Simulation summary

## intact Al–O bond near the interface of non-crystalline Al$_2$O$_3$ on a monolayer of WSe$_2$, 1.8 Å into the amorphous Al2O3 from interface 1, total charge 0, reaction: among the atoms of Al-O + H2, a step that breaks Al-O and H-H and forms Al-H, Al-O and O-H
HISS results
remark: one path at one site in one model; an end point may not be fully relaxed; the path dips below its end; not checked against measurements
ΔE$_{FS}$ vs. neutral site + H$_2$(g): 1.15 eV

## a regular Al-O bond near the interface of Al2SiO5 on GaN(0001), 1.1 Å into the amorphous Al2SiO5 from interface 2, the N face, (000-1), of GaN against Al2SiO5, total charge 0, reaction: Al-O + H2 → Al-H + H-O
RPBE results
remark: one path at one site in one model; the bonds that change differ from those named; the products have a lower arrangement; not checked against measurements
ΔE$_{FS}$ vs. neutral site + H$_2$(g): 2.44 eV

## missing oxygen atom near the interface of o-HfO$_2$(100) on a-SiO$_2$, 5.8 Å into the orthorhombic HfO2 from interface 1, total charge 0, reaction: among the atoms of the O vacancy + H2, a step that breaks Hf-H and forms Hf-H and Hf-H
HSE06 results
remark: one path at one site in one model; not checked against measurements
ΔE$_{FS}$ vs. neutral site + H$_2$(g): -1.21 eV

## V_O near the HfO$_2$/GaAs(001) interface (Ga-terminated GaAs), 0.1 Å into the GaAs from interface 1, the upper cation-terminated (001) face of GaAs against HfO2, total charge 0, reaction: the O vacancy + H2 → 2 H on its cations
r2SCAN results
remark: one path at one site in one model; the products have a lower arrangement; not checked against measurements
ΔE$_{FS}$ vs. neutral site + H$_2$(g): 0.71 eV